{"formula": "ordered Sn0.0625Si0.4375Ge0.5", "sg": "Cm", "case": "-1.2% biaxial strain parallel to (100)", "xc": "GGA-PBE", "a-axis lattice constant [angstrom]": 13.35, "b-axis lattice constant [angstrom]": 3.961, "c-axis length [angstrom]": 13.74, "mass per unit volume [g/cm³]": 4.160, "nearest-neighbor distance averaged over all atoms [angstrom]": 2.417, "distance from germanium to the closest atom in its first coordination shell [angstrom]": 2.375}
{"formula": "PdMnCsF5", "sg": "Imma", "xc": "PBE+U", "a-axis lattice constant [angstrom]": 6.790, "b-axis lattice constant [angstrom]": 7.806, "c-axis length [angstrom]": 10.92}
{"formula": "CoFeB2", "sg": "Pmc21", "case": "-2.4% biaxial strain parallel to (001)", "xc": "GGA-PBEsol", "a-axis lattice constant [angstrom]": 2.933, "b-axis lattice constant [angstrom]": 3.815, "c-axis length [angstrom]": 5.344, "mass per unit volume [g/cm³]": 7.573, "nearest-neighbor distance averaged over all atoms [angstrom]": 1.917, "distance from iron to the closest atom in its first coordination shell [angstrom]": 2.038}
{"formula": "BiTe3", "sg": "R3m", "xc": "GGA-PBEsol", "a-axis lattice constant [angstrom]": 4.171, "c-axis length [angstrom]": 24.90, "mass per unit volume [g/cm³]": 7.860, "nearest-neighbor distance averaged over all atoms [angstrom]": 3.151}
{"formula": "Th5Sb3", "sg": "P63/mcm", "case": "at 2 GPa", "xc": "r²SCAN", "a-axis lattice constant [angstrom]": 9.331, "c-axis length [angstrom]": 6.377, "mass per unit volume [g/cm³]": 10.54, "nearest-neighbor distance averaged over all atoms [angstrom]": 3.172, "distance from thorium to the closest atom in its first coordination shell [angstrom]": 3.166, "longest Th bond length in the first coordination shell [angstrom]": 3.394}
{"formula": "Fe4Y2Ba2O11", "sg": "Cmmm", "xc": "PBE+U", "a-axis lattice constant [angstrom]": 7.986, "b-axis lattice constant [angstrom]": 15.53, "c-axis length [angstrom]": 3.908}
{"formula": "AlPt3Na", "sg": "P6/mmm", "case": "-2% strain applied along the [0001] axis", "xc": "GGA-PBE", "a-axis lattice constant [angstrom]": 5.542, "c-axis length [angstrom]": 6.536, "mass per unit volume [g/cm³]": 12.13, "nearest-neighbor distance averaged over all atoms [angstrom]": 2.612, "distance from platinum to the closest atom in its first coordination shell [angstrom]": 2.479, "longest Pt bond length in the first coordination shell [angstrom]": 2.479}
{"formula": "MoP", "sg": "P-6m2", "xc": "GGA-PBEsol", "a-axis lattice constant [angstrom]": 3.210, "c-axis length [angstrom]": 3.175, "mass per unit volume [g/cm³]": 7.441, "nearest-neighbor distance averaged over all atoms [angstrom]": 2.440, "shortest Mo nearest-neighbor distance [angstrom]": 2.440, "measured": "a = 3.23, c = 3.2 Å (WC type), density 7.271 g/cm³ (X-ray)"}